LaZrCu2Sb2 (P-3m1) was studied in BEEF-vdW, where its cell volume per atom equals 22.2 Å³/atom.
Co3N (P6322) (-0.75% uniaxial strain along [0001]) was studied in DFT-r2SCAN (remark: doubtful: the result may have an error that comes from the set-up or the analysis), where its lowest zone-center optical phonon frequency (negative if imaginary) equals -465.5 cm⁻¹.
Within r²SCAN+rVV10, CoSi2VZr (I-4m2) is found to have a magnetic moment per atom of 0.52 μB per atom.
Within DFT-PBEsol, ordered Sc0.5Al0.5N (Cmmm) is found to have a polycrystalline shear modulus in the Voigt-Reuss-Hill approximation of 168.2 GPa, an isotropic Young's modulus in the Voigt–Reuss–Hill (VRH) scheme of 404.6 GPa, a Poisson's ratio from the Hill-averaged bulk and shear moduli of 0.203, a longitudinal wave velocity of the polycrystalline aggregate of 10.38 km s⁻¹ and a transverse sound velocity v_t of the polycrystalline aggregate of 6.337 km s⁻¹.
Within DFT (LDA), Mg2Pb4SSe4Te (C2/m) (remark: doubtful) is found to have an average electron effective mass of 0.18 m_0.
GaMn (Cmcm) was studied in PET-OMat-S (machine-learned potential), where its lowest zone-center optical phonon frequency (negative if imaginary) equals 50.37 cm⁻¹.
Within DFT-r2SCAN, P3PbSbSn2Zn (P1) ((100) in-plane biaxial strain of +1%, no out-of-plane cell relaxation) (remark: without LO-TO splitting) is found to have a highest Γ-point phonon frequency of 325 cm⁻¹.
Within DFT (LDA), HgLaOP (P4/nmm) (remark: without LO-TO splitting) is found to have a highest Γ-point phonon frequency of 423 cm⁻¹.